hybrid DFT (HSE06) gives CaRuZn (Imma) a density of states within about 0.2 eV of the Fermi level of 0.412 states/eV per atom.
DFT (LDA) predicts that PtCuIn<sub>4</sub> (I422) (remark: doubtful) has a density of states within about 0.2 eV of the Fermi level of 0.393 states/eV per atom.
DFT (r2SCAN) gives RuCuO<sub>3</sub> (Pmmm) a density of states within about 0.2 eV of the Fermi level of 0.526 states/eV per atom.
DFT-PBEsol gives AlGa (P-6m2) a density of states within about 0.2 eV of the Fermi level of 0.425 states/eV per atom, a Drude plasma energy (mean over directions) of 13.07 eV, a Drude plasma energy (in the basal plane) of 12.71 eV, a Drude plasma energy (along c) of 13.76 eV, a resistivity times mean free path, ρλ (mean over directions) of 4.779 10⁻¹⁶ Ω m² and a resistivity times mean free path, ρλ (in the basal plane) of 5.031 10⁻¹⁶ Ω m².